Computed values

Formula; System; Method; Remark; Arrhenius activation energy of the reaction from the adsorbed state at 250 °C [eV]; log10 of the prefactor of the reaction from the adsorbed state in s⁻¹ at 250 °C; log10[k(250 °C)/s⁻¹] for the adsorbed precursor state reacting; log10(k_rev/s⁻¹) at 250 °C; log10 of the reaction probability per surface collision at 250 °C
α-cristobalite SiO2(101) with 4.9 OCH3 per nm²; reaction OMe* + SiMe3(NMe2) → NMe2* + SiMe3(OMe) (SiMe3(NMe2) = (dimethylamino)trimethylsilane), 1.63 nm² cell, gas at 10 Pa; transition-state theory on r2SCAN+rVV10; "this method missed its lab check on sticking probabilities; a lower, reacted state exists"; 1.76; 8.8; -8.2; -8.1; -22.2